First-principles data

CdI4V (No. 12), two-dimensional crystal, layer count 2 | HSE12s | EA 3.88 eV
AuH2Li(11-20) surface (No. 166), thickness t = 11.0 Å | rSCAN | EA 3.80 eV
Ge4Se4SnTe(11-20) surface (No. 160), thickness t = 4.0 Å | DFT-r2SCAN | EA 3.89 eV
Ga2InPSb2(010) surface (No. 8), thickness t = 4.2 Å | DFT-r2SCAN | EA 3.73 eV